Simulation summary

(110)-oriented triclinic Cs2ThH2S4 surface (space group P-1), film thickness 13.1 Å by HSE06 => surface energy 0.30 J/m2
YAgS2 (space group P2/m), (100) surface, 19.4 Å film by r2SCAN+SOC (remark: doubtful: it includes the strain energy of another functional's geometry) => surface energy 0.40 J/m2
(110)-oriented cubic intermetallic TiCoNiZn surface (space group F-43m), film thickness 6.1 Å by r²SCAN => surface energy 2.13 J/m2
(10-10)-oriented trigonal intermetallic Fe6Co5Ni surface (space group P-3m1), film thickness 10.3 Å by HSE06 (remark: doubtful: it includes the strain energy of another functional's geometry) => surface energy 2.70 J/m2
(100)-oriented tetragonal lanthanum rhodium nickel phosphide LaRhNiP2 surface (space group P4/nmm), film thickness 10.2 Å by HISS (remark: doubtful: it includes the strain energy of another functional's geometry) => surface energy 1.07 J/m2
(001)-oriented tetragonal indium phosphide surface (space group P4_2/mnm), film thickness 6.2 Å by r2SCAN+D3(BJ) => surface energy 0.86 J/m2; vs measured: InP (F-43m): surface energy 0.86 J/m² (single crystal, (110) face, indentation bend fracture)
(100)-oriented tetragonal calcium platinum gallium silicide CaPt2GaSi surface (space group P4/nmm), film thickness 4.1 Å by HSE12s (remark: doubtful: it includes the strain energy of another functional's geometry) => surface energy 1.06 J/m2
(100)-oriented tetragonal indium gallium aluminum arsenide In2Ga2AlAs5 surface (space group I-4m2), film thickness 6.2 Å by PET-OMAD-S (machine-learned potential) => surface energy 0.64 J/m2
Ag2GeSTe2 (space group Cmc21), (100) surface, 6.5 Å film by r²SCAN => surface energy 0.14 J/m2
(0001)-oriented rhombohedral tin sesquiselenide surface (space group R-3c), film thickness 6.5 Å by r²SCAN => surface energy 0.05 J/m2
(10-10)-oriented hexagonal intermetallic HfPtAl surface (space group P-62m), film thickness 6.1 Å by HSE06 (remark: doubtful: it includes the strain energy of another functional's geometry) => surface energy 2.30 J/m2
(010)-oriented orthorhombic potassium gold silver oxide K2AuAgO4 surface (space group Amm2), film thickness 8.6 Å by r²SCAN => surface energy 0.23 J/m2